First-principles data

Q: What does MACE-MPA-0 (machine-learned potential) give for Li6NI3 [P-3m1]?
A: The shear modulus (VRH average) is 17.16 GPa, the VRH-averaged elastic modulus E is 42.49 GPa, the elastic stiffness constant C11 is 46.83 GPa, the elastic stiffness constant C12 is 20.36 GPa, the elastic stiffness constant C13 is 12.34 GPa and the elastic stiffness constant C33 is 59.52 GPa.

Q: What does MACE-MPA-0 (machine-learned potential) give for SrMg2Ag3 [P6/mmm]?
A: The shear modulus (VRH average) is 20.07 GPa, the VRH-averaged elastic modulus E is 51.56 GPa, the elastic stiffness constant C11 is 65.56 GPa, the elastic stiffness constant C12 is 23.75 GPa, the elastic stiffness constant C13 is 28.56 GPa and the elastic stiffness constant C33 is 66.45 GPa.

Task: estimate the PET-MAD-S 1.6 (machine-learned potential) result for AlGa₃In₂Sb₆ [P3m1, trigonal].
Answer: shear modulus (VRH average) 25.55 GPa, VRH-averaged elastic modulus E 64.74 GPa, elastic stiffness constant C11 83.42 GPa, elastic stiffness constant C12 30.80 GPa, elastic stiffness constant C13 22.47 GPa and elastic stiffness constant C33 98.69 GPa

Task: estimate the DFT (PBEsol) result for GaAlIn₄N₆ [Pm, monoclinic].
Answer: shear modulus (VRH average) 66.21 GPa, VRH-averaged elastic modulus E 173.4 GPa, Γ-point frequency of the computational cell's topmost phonon branch 667.0 cm⁻¹, excess enthalpy over a mechanical mixture of Pm In₂GaN₃ and Pm In₂AlN₃ 0.894 meV per atom, Poisson's ratio ν_H in the Hill approximation 0.309 and empirically estimated Vickers hardness 9.997 GPa

Q: What does DFT (PBEsol) give for AgInSSe [R3̄m, rhombohedral]?
A: The shear modulus (VRH average) is 10.70 GPa, the VRH-averaged elastic modulus E is 28.89 GPa, the elastic stiffness constant C11 is 70.46 GPa, the elastic stiffness constant C12 is 49.89 GPa, the elastic stiffness constant C13 is 17.68 GPa and the elastic stiffness constant C33 is 28.43 GPa.

Q: What does DFT (PBEsol) give for SrScInO4 [Cmc21]?
A: The shear modulus (VRH average) is 70.80 GPa, the VRH-averaged elastic modulus E is 182.9 GPa, the Γ-point frequency of the computational cell's topmost phonon branch is 643.7 cm⁻¹, the excess enthalpy over a mechanical mixture of Cmcm SrSc₂O₄ and Cmcm SrIn₂O₄ is 16.98 meV per atom, the Poisson's ratio ν_H in the Hill approximation is 0.292 and the aggregate compressional wave velocity V_P is 6.475 km/s.

Q: What does PET-OMAD-S (machine-learned potential) give for PtLiCsF₆ [P312, trigonal]?
A: The shear modulus (VRH average) is 10.29 GPa, the VRH-averaged elastic modulus E is 27.08 GPa, the elastic stiffness constant C11 is 35.37 GPa, the elastic stiffness constant C12 is 16.20 GPa, the elastic stiffness constant C13 is 17.76 GPa and the elastic stiffness constant C33 is 48.61 GPa.

Task: estimate the Stillinger-Weber (force field) result for ordered Hg₀.₂₅Cd₀.₇₅S₀.₇₅Se₀.₂₅ [R3m, rhombohedral].
Answer: shear modulus (VRH average) 33.84 GPa, VRH-averaged elastic modulus E 85.51 GPa, elastic stiffness constant C11 109.2 GPa, elastic stiffness constant C12 37.84 GPa, elastic stiffness constant C13 34.14 GPa and elastic stiffness constant C33 111.6 GPa

Q: What does SevenNet-0 (machine-learned potential) give for GaTiSi [Cmcm, orthorhombic]?
A: The shear modulus (VRH average) is 44.86 GPa, the VRH-averaged elastic modulus E is 119.9 GPa, the Poisson's ratio ν_H in the Hill approximation is 0.337, the aggregate compressional wave velocity V_P is 5.854 km/s, the speed of sound (shear waves, polycrystal) is 2.903 km/s and the Θ_D (elastic) is 392.1 K.

Q: What does SevenNet-0 (machine-learned potential) give for RhYTe [F4̄3m, cubic]?
A: The shear modulus (VRH average) is 24.90 GPa, the VRH-averaged elastic modulus E is 69.44 GPa, the elastic stiffness constant C11 is 153.6 GPa, the elastic stiffness constant C12 is 87.32 GPa, the elastic stiffness constant C44 is 20.53 GPa and the Poisson's ratio ν_H in the Hill approximation is 0.394.

Q: What does PET-OMat-S (machine-learned potential) give for MnHgCdMgO₄ [Cm, monoclinic] (remark: not the ground state)?
A: The shear modulus (VRH average) is 22.70 GPa, the VRH-averaged elastic modulus E is 63.07 GPa, the Poisson's ratio ν_H in the Hill approximation is 0.389, the aggregate compressional wave velocity V_P is 4.493 km/s, the speed of sound (shear waves, polycrystal) is 1.913 km/s and the Θ_D (elastic) is 259.5 K.

Q: What does GFN1-xTB (tight binding) give for B₄N₃P [Cm, monoclinic]?
A: The shear modulus (VRH average) is 242.5 GPa, the VRH-averaged elastic modulus E is 570.1 GPa, the Poisson's ratio ν_H in the Hill approximation is 0.175, the empirically estimated Vickers hardness is 36.62 GPa, the aggregate compressional wave velocity V_P is 13.72 km/s and the speed of sound (shear waves, polycrystal) is 8.605 km/s.

Task: estimate the PET-MAD-S 1.6 (machine-learned potential) result for AlGaInN₃ [Cmc2₁, orthorhombic].
Answer: shear modulus (VRH average) 92.00 GPa, VRH-averaged elastic modulus E 235.2 GPa, Poisson's ratio ν_H in the Hill approximation 0.278, empirically estimated Vickers hardness 13.89 GPa, aggregate compressional wave velocity V_P 7.244 km/s and speed of sound (shear waves, polycrystal) 4.015 km/s

Task: estimate the PET-OMat-S (machine-learned potential) result for Mo₃CrV₆ [Amm2, orthorhombic].
Answer: shear modulus (VRH average) 34.97 GPa, VRH-averaged elastic modulus E 99.22 GPa, Γ-point frequency of the computational cell's topmost phonon branch 288.6 cm⁻¹, excess enthalpy over a mechanical mixture of I4/mmm V₃Cr₂ and I4/mmm V₃Mo₂ 14.23 meV per atom, Poisson's ratio ν_H in the Hill approximation 0.419 and aggregate compressional wave velocity V_P 5.693 km/s

Q: What does PET-OMat-S (machine-learned potential) give for LaCuAlSi2 [I4mm]?
A: The shear modulus (VRH average) is 37.77 GPa, the VRH-averaged elastic modulus E is 98.96 GPa, the elastic stiffness constant C11 is 115.5 GPa, the elastic stiffness constant C12 is 68.82 GPa, the elastic stiffness constant C13 is 70.42 GPa and the elastic stiffness constant C33 is 134.4 GPa.

Q: What does DFT (PBEsol) give for Ga5P3AsSb [R3m]?
A: The shear modulus (VRH average) is 41.32 GPa, the VRH-averaged elastic modulus E is 103.9 GPa, the elastic stiffness constant C11 is 130.4 GPa, the elastic stiffness constant C12 is 45.80 GPa, the elastic stiffness constant C13 is 35.38 GPa and the elastic stiffness constant C33 is 146.7 GPa.

Q: What does PET-OMat-S (machine-learned potential) give for GaCu₂AgS₄ [I4̄2m, tetragonal]?
A: The shear modulus (VRH average) is 17.80 GPa, the VRH-averaged elastic modulus E is 49.34 GPa, the elastic stiffness constant C11 is 88.48 GPa, the elastic stiffness constant C12 is 71.03 GPa, the elastic stiffness constant C13 is 62.71 GPa and the elastic stiffness constant C33 is 81.33 GPa.

Q: What does PET-OMAD-S (machine-learned potential) give for In₅N₂PAs₂ [R3m, rhombohedral]?
A: The shear modulus (VRH average) is 28.04 GPa, the VRH-averaged elastic modulus E is 74.49 GPa, the elastic stiffness constant C11 is 108.4 GPa, the elastic stiffness constant C12 is 52.16 GPa, the elastic stiffness constant C13 is 46.71 GPa and the elastic stiffness constant C33 is 146.8 GPa.

Q: What does PET-MAD-S 1.6 (machine-learned potential) give for LaTeF [P6₃/mmc, hexagonal]?
A: The shear modulus (VRH average) is 34.11 GPa, the VRH-averaged elastic modulus E is 87.92 GPa, the elastic stiffness constant C11 is 135.1 GPa, the elastic stiffness constant C12 is 64.51 GPa, the elastic stiffness constant C13 is 38.58 GPa and the elastic stiffness constant C33 is 91.63 GPa.

Task: estimate the MACE-MPA-0 (machine-learned potential) result for RbO3 [P21] (remark: doubtful: it relaxed to a cell whose proportions differ from the given one's by over 8%).
Answer: shear modulus (VRH average) 9.15 GPa, VRH-averaged elastic modulus E 23.67 GPa, Poisson's ratio ν_H in the Hill approximation 0.293, aggregate compressional wave velocity V_P 3.318 km/s, speed of sound (shear waves, polycrystal) 1.795 km/s and Θ_D (elastic) 221.6 K

Task: estimate the MACE-MPA-0 (machine-learned potential) result for ZrLaSbO₆ [P312, trigonal].
Answer: shear modulus (VRH average) 51.31 GPa, VRH-averaged elastic modulus E 134.7 GPa, elastic stiffness constant C11 227.2 GPa, elastic stiffness constant C12 107.5 GPa, elastic stiffness constant C13 79.27 GPa and elastic stiffness constant C33 139.8 GPa

Task: estimate the EAM (force field) result for Cu₂Ta₃ [I4/mmm, tetragonal].
Answer: shear modulus (VRH average) 42.64 GPa, VRH-averaged elastic modulus E 115.0 GPa, elastic stiffness constant C11 146.6 GPa, elastic stiffness constant C12 117.7 GPa, elastic stiffness constant C13 110.5 GPa and elastic stiffness constant C33 170.1 GPa

Task: estimate the MACE-MPA-0 (machine-learned potential) result for AlCoSi [P2₁/m, monoclinic].
Answer: shear modulus (VRH average) 78.38 GPa, VRH-averaged elastic modulus E 202.0 GPa, Poisson's ratio ν_H in the Hill approximation 0.289, aggregate compressional wave velocity V_P 7.558 km/s, speed of sound (shear waves, polycrystal) 4.120 km/s and Θ_D (elastic) 572.2 K

Q: What does PET-OMAD-S (machine-learned potential) give for ordered PbGe₀.₅Sn₀.₅ [P3m1, trigonal]?
A: The shear modulus (VRH average) is 13.53 GPa, the VRH-averaged elastic modulus E is 36.13 GPa, the elastic stiffness constant C11 is 54.77 GPa, the elastic stiffness constant C12 is 28.26 GPa, the elastic stiffness constant C13 is 24.48 GPa and the elastic stiffness constant C33 is 64.33 GPa.